DFT results

Task: estimate the HSE06 hybrid DFT result for Hf₄GaS₈ (No. 216).
Answer: bulk modulus 39 GPa

Task: estimate the GGA-PBEsol result for Pb₄CaO₅ (No. 87).
Answer: bulk modulus 45 GPa

Task: estimate the HSE06 hybrid DFT result for La₆BiSe₈ (No. 225).
Answer: bulk modulus 62 GPa

Q: What does r2SCAN meta-GGA give for Rb₃ClBr₂ (No. 164) (in the unit cell of Cs₃ClBr₂)?
A: The bulk modulus is 6 GPa.